BaMn$_2$AcO$_6$ [Fm$\bar{3}$m, no. 225] by r2SCAN+U -> ΔH$_f$ -2.8 eV per atom
LuNiO$_3$ [P$\bar{1}$, no. 2] by r2SCAN+U -> crystal density 7.99 g/cc, DOS(E$_F$) 0.029 per eV per atom
TiTa$_8$Te [P4/nmm, no. 129] by r2SCAN+rVV10 -> calculated bandgap 0.0 eV
Nd4O4BrCl3 [P4mm] by GGA-PBE (remark: 4f moments left out) -> magnetic moment per atom 0.0 μB per atom
CuNi$_2$O$_3$ [C2/m, no. 12] by r2SCAN+U -> ΔH$_f$ -1.1 eV per atom
Y3Np2Au2In4 [Pbam] by r²SCAN -> atomic volume 25 Å³/atom
VTcCl$_6$ [R$\bar{3}$, no. 148] by r2SCAN+U -> atomic volume 22 Å³/atom
LaFeN$_2$ [P3$_1$21, no. 152] by r²SCAN -> atomic volume 15 Å³/atom